DFT results

[GGA-PBEsol] Li2Fe2PAs [P4mm], Mg substituting for Li (next to 4 As, 4 Fe and 1 P), 6.25% Mg: density of states within about 0.4 eV of the Fermi energy = 0.533 states/eV per atom
[rVV10] cubic palladium diselenide, Se-site Br (BrSe), 1 in 16: density of states within about 0.4 eV of the Fermi energy = 0.592 states/eV per atom
[GGA-PBEsol] GaBPAs [#160], neutral B-on-P antisite (BP), 28-atom cell: density of states within about 0.4 eV of the Fermi energy = 0.148 states/eV per atom
[r²SCAN] Ge4Si3C [#6]: density of states within about 0.4 eV of the Fermi energy = 0.115 states/eV per atom